DFT results

Compound  Space group  System  Functional  Remark  D(E) averaged from about 0.4 eV below to about 0.4 eV above E_F [states/eV per atom]
AuCu2InS4  I-42m  point defect V_Cu[0], supercell size: 32 atoms  AM05  doubtful: the average over energy may be far from the value at the Fermi level itself, and can even change the other way  0.614
Ni2AuSn4  R-3m  point defect Pd_Sn (10-fold site), 1 in every 16 substituted  r2SCAN meta-GGA  -  0.368